{"compound": "hexagonal RbScSe2O6", "space_group": "P6_3mc", "system": "F incorporated on the O sublattice (4-fold site), 1 of 24 replaced", "method": "r2SCAN+rVV10", "remark": "doubtful: it includes the strain energy of another functional's geometry", "energy of substitution [eV]": -0.48}
{"compound": "rhombohedral Rb4CdCl6", "space_group": "R-3c", "system": "K incorporated on the Rb sublattice (8-fold site), 1 of 16 replaced", "method": "PET-MAD-S 1.6 (machine-learned potential)", "energy of substitution [eV]": 0.08}
{"compound": "AlB2-type MgB2", "space_group": "P6/mmm", "system": "Ti substituting for Mg, 1 in 8", "method": "DFT-LDA", "energy of substitution [eV]": -2.26}
{"compound": "monoclinic Ca3LaTi4O12", "space_group": "Pm", "system": "S incorporated on the O sublattice (site 4 of 8), 1 of 24 replaced", "method": "GGA-PBEsol", "energy of substitution [eV]": 4.43}
{"compound": "CaPt3PdB", "space_group": "P6/mmm", "system": "Cu substituting for Pd, 1 in 6", "method": "r²SCAN", "energy of substitution [eV]": 0.12}
{"compound": "YCd2SbO6", "space_group": "R3", "system": "Mo substituting for Sb, 1 in 4", "method": "r²SCAN", "energy of substitution [eV]": -0.69}
{"compound": "cubic V3Ga2C", "space_group": "P4_132", "system": "In incorporated on the Ga sublattice, 1 of 8 replaced", "method": "N12", "remark": "doubtful: it includes the strain energy of another functional's geometry", "energy of substitution [eV]": 1.58}
{"compound": "orthorhombic Ge2Si5C", "space_group": "Amm2", "system": "N incorporated on the C sublattice, 1 of 4 replaced", "method": "GGA-PBEsol", "energy of substitution [eV]": -1.31}
{"compound": "trigonal ordered GaTe0.625S0.375", "space_group": "P3m1", "system": "Se incorporated on the S sublattice (site 2 of 3), 1 of 9 replaced", "method": "HSE06+D3(BJ)", "energy of substitution [eV]": 0.11}
{"compound": "tetragonal Zr2Si", "space_group": "I4/mcm", "system": "In incorporated on the Si sublattice, 1 of 8 replaced", "method": "GGA-PBEsol", "energy of substitution [eV]": 2.25}
{"compound": "trigonal TiSi4TaC6", "space_group": "P3m1", "system": "Ge incorporated on the Si sublattice (site 1 of 4), 1 of 16 replaced", "method": "MACE-MPA-0 (machine-learned potential)", "energy of substitution [eV]": 1.03}
{"compound": "tetragonal La5In2As", "space_group": "I4/mcm", "system": "Sn incorporated on the As sublattice, 1 of 4 replaced", "method": "optPBE-vdW", "remark": "doubtful: it includes the strain energy of another functional's geometry", "energy of substitution [eV]": 0.71}
{"compound": "orthorhombic MnAl6", "system": "Li incorporated on the Al sublattice (site 1 of 3), 1 of 24 replaced", "method": "GGA-PBEsol", "energy of substitution [eV]": 0.57}
{"compound": "tetragonal BaPtSnGe2", "space_group": "I4mm", "system": "Ag incorporated on the Pt sublattice, 1 of 5 replaced", "method": "r²SCAN", "energy of substitution [eV]": 1.49}
{"compound": "monoclinic Zr6C5", "space_group": "C2/m", "system": "Ge incorporated on the C sublattice (site 1 of 3), 1 of 15 replaced", "method": "GGA-PBEsol", "energy of substitution [eV]": 2.55}
{"compound": "monoclinic Mo3VS4Te4", "space_group": "Pm", "system": "I incorporated on the Te sublattice (site 3 of 4), 1 of 8 replaced", "method": "PET-OMAD-S (machine-learned potential)", "remark": "doubtful: it includes the strain energy of another functional's geometry", "energy of substitution [eV]": 0.72}
{"compound": "tetragonal Cu2CdGeTe4", "space_group": "I-42m", "system": "Ni incorporated on the Cd sublattice, 1 of 4 replaced", "method": "HSE", "remark": "doubtful: it includes the strain energy of another functional's geometry", "energy of substitution [eV]": 0.92}
{"compound": "L12 Pd3Sn", "space_group": "Pm-3m", "system": "Bi substituting for Pd, 1 in 24", "method": "rSCAN", "remark": "doubtful: it includes the strain energy of another functional's geometry", "energy of substitution [eV]": 2.11}
{"compound": "triclinic InGa3PSb3", "space_group": "P1", "system": "Ge incorporated on the Sb sublattice (next to 3 Ga and 1 In), 1 of 12 replaced", "method": "HSE", "remark": "doubtful: it includes the strain energy of another functional's geometry", "energy of substitution [eV]": 0.72}
{"compound": "tetragonal In5Al2As7", "space_group": "I-4m2", "system": "Pb incorporated on the In sublattice (site 1 of 3), 1 of 10 replaced", "method": "GGA-PBEsol", "remark": "doubtful", "energy of substitution [eV]": 1.11}
{"compound": "monoclinic ordered Ta0.5Nb0.5P", "space_group": "Pc", "system": "Sb incorporated on the P sublattice (next to 1 Nb and 5 Ta), 1 of 16 replaced", "method": "SevenNet-0 (machine-learned potential)", "energy of substitution [eV]": 2.29}
{"compound": "rhombohedral TlGaF6", "space_group": "R-3", "system": "Ge incorporated on the Tl sublattice, 1 of 4 replaced", "method": "DFT-LDA", "remark": "doubtful: it includes the strain energy of another functional's geometry", "energy of substitution [eV]": -1.85}
{"compound": "In3GaO6", "space_group": "R-3", "system": "Si substituting for Ga (site 1 of 2), 1 in 4", "method": "PET-OMat-S (machine-learned potential)", "energy of substitution [eV]": -1.76}
{"compound": "tetragonal W6PtNi", "space_group": "P4/mmm", "system": "Mn incorporated on the Ni sublattice, 1 of 4 replaced", "method": "PET-OMat-S (machine-learned potential)", "remark": "doubtful: it relaxed to a cell whose proportions differ from the given one's by over 8%", "energy of substitution [eV]": 0.49}